Computed values

We ran r2SCAN+rVV10 on a short-circuited metal-ferroelectric-metal capacitor with (001)-oriented Pca21 ZrO2 and RuAl(110) electrodes (8 cation planes thick, CsCl-type RuAl strained to fit the film, abrupt single-domain model, polarization counted from cubic fluorite, at the interface that the polarization points away from) (remark: not checked against measurements) and found that its number of contacts per unit area between film O and electrode Al atoms is 7.5 per nm², its minimum O(film)–Al(electrode) interatomic distance d_min is 1.83 Å, its average O(film)–Al(electrode) contact distance is 1.86 Å, its number of contacts per unit area between film O and electrode Ru atoms is 11.3 per nm², its minimum O(film)–Ru(electrode) interatomic distance d_min is 2.15 Å and its average O(film)–Ru(electrode) contact distance is 2.22 Å.

We ran r2SCAN+rVV10 on a wurtzite ZnO(0001) capacitor with short-circuited Al(111) electrodes (8 cation planes thick, fcc Al strained to fit the film, single domain, at the interface that the polarization points toward) (remark: not checked against measurements; an electrode reconstructed; an interface reacted; the film reconstructed here) and found that its number of contacts per unit area between film O and electrode Al atoms is 33.3 per nm², its minimum O(film)–Al(electrode) interatomic distance d_min is 1.78 Å, its average O(film)–Al(electrode) contact distance is 1.81 Å, its number of contacts per unit area between film Zn and electrode Al atoms is 14.8 per nm², its minimum Zn(film)–Al(electrode) interatomic distance d_min is 2.59 Å and its average Zn(film)–Al(electrode) contact distance is 2.63 Å.